Calculated properties

| compound | space group | method | remark | B0 [GPa] |
|---|---|---|---|---|
| Co4AgFe | Pmm2 | MACE-MPA-0 (machine-learned potential) | - | 150 |
| Cu2Te | P21/c | r2SCAN+D3(BJ) | - | 80 |
| ZrLa2SrO6 | R-3, #148 | SevenNet-l3i5 (machine-learned potential) | - | 92 |
| AuCaAs | P-6m2, #187 | PET-OMAD-S (machine-learned potential) | - | 66 |
| La5Ag4Zn | P4/mmm | PET-OMAD-S (machine-learned potential) | doubtful: it relaxed to a cell whose proportions differ from the given one's by over 8% | 52 |
| CdSbTe2Cl | C2/m, #12 | DFT-PBEsol | - | 28 |
| CoMg2O3 | Immm, #71 | rigid-ion Morse (force field) | not the ground state | 165 |
| C6H12Bi2O8 | P-1 | MACE-MPA-0+D3(BJ) (machine-learned potential) | doubtful: it relaxed to a cell whose proportions differ from the given one's by over 8% | 14 |